Simulation summary

Compound, Symmetry, Case, Theory, Remark, Result
trigonal intermetallic Ba2SrCd2, "P-3m1, No. 164", keeping the Ba2SrIn2 lattice, r²SCAN, -, "density of states within about 0.2 eV of the Fermi energy 1.137 states/eV per atom; polarization-averaged intraband plasma energy 2.694 eV; Drude plasma frequency for light polarized in the basal plane 2.429 eV; unscreened plasma frequency along c 3.157 eV; direction-averaged resistivity scaling figure of merit (ρ_0λ) 23.50 10⁻¹⁶ Ω m²; bulk resistivity × MFP, basal plane 27.10 10⁻¹⁶ Ω m²"
tetragonal intermetallic Ba2CaAu, "P4/mmm, No. 123", -, LDA, -, density of states within about 0.2 eV of the Fermi energy 0.932 states/eV per atom; ⟨v_F⟩ 3.267 10⁵ m/s; polarization-averaged intraband plasma energy 3.138 eV; Drude plasma frequency for light polarized in the basal plane 3.384 eV; unscreened plasma frequency along c 2.578 eV; direction-averaged resistivity scaling figure of merit (ρ_0λ) 20.06 10⁻¹⁶ Ω m²
SrFeF6, R-3, -, r²SCAN+rVV10, "doubtful: the average over energy may be far from the value at the Fermi level itself, and can even change the other way", density of states within about 0.2 eV of the Fermi energy 0.628 states/eV per atom
Ti2Ni3Al, P4/mmm, -, HISS, -, density of states within about 0.2 eV of the Fermi energy 0.510 states/eV per atom
rhombohedral intermetallic Ba2AuCu, "R3m, No. 160", +2.4% [1-100] uniaxial strain, TM, -, density of states within about 0.2 eV of the Fermi energy 0.707 states/eV per atom; ⟨v_F⟩ 3.374 10⁵ m/s
monoclinic intermetallic TaPt5, "C2/m, No. 12", "under biaxial strain of +3% in the (001) plane, other dimensions fixed", HSE06, -, density of states within about 0.2 eV of the Fermi energy 0.470 states/eV per atom; strain-induced change in total energy 47.86 meV atom⁻¹; mean in-plane stress σ_∥ (positive = tensile) 15.22 GPa
tetragonal PdNiRh4La2B2, "I4/mmm, No. 139", -, PBEsol+SOC, -, density of states within about 0.2 eV of the Fermi energy 0.170 states/eV per atom
tetragonal titanium zinc silicide (TiZn2Si), "P4/mmm, No. 123", -, rSCAN, -, density of states within about 0.2 eV of the Fermi energy 0.278 states/eV per atom; ⟨v_F⟩ 6.606 10⁵ m/s